Computed values

At the BEEF-vdW on rev-vdW-DF2 geometries level, an ordered monolayer of the alkyne C12H5F17 (R-C≡CH → RCC* + ½ H2, R = 1H,1H,2H,2H-perfluorodecyl) on adsorbate-free Ag(111) surface (remark: not checked against measurements; a small difference, which magnifies errors) shows a reaction energy per added molecule (on going from 2.32 to 2.78 per nm², negative if favourable) of -0.8 eV and a reaction energy per added molecule (on going from 2.78 to 3.47 per nm², negative if favourable) of -0.8 eV.
According to rev-vdW-DF2, the band of the torsion of OH bonded to Hf (one mode per cell) at the reacting site before the step O-H* + ZrCl4 → O-ZrCl3* + HCl on hydroxylated m-HfO2(-111) with 2.3 terminal and 2.3 bridging OH groups per nm² (1.3 nm² cell) (remark: not checked against measurements) has an infrared intensity (per cell, field normal to the surface) of 24 km/mol.